## Br4 Cl2 Na1 Te1 Tl1 [C2, no. 5]
HSE results
density ρ: 3.781 g/cm^3
average nearest-neighbor distance: 2.732 Å
unit cell dimension a: 7.256 Å
b lattice parameter: 12.66 Å
lattice constant c: 7.131 Å
lattice angle β of the conventional cell: 91.27 deg

## ZrMoNiSi3 [Amm2]
r²SCAN results
density ρ: 6.104 g/cm^3
average nearest-neighbor distance: 2.496 Å
unit cell dimension a: 3.642 Å
b lattice parameter: 3.668 Å
lattice constant c: 13.45 Å
average distance from the Mo site to its 10 nearest neighbors: 2.591 Å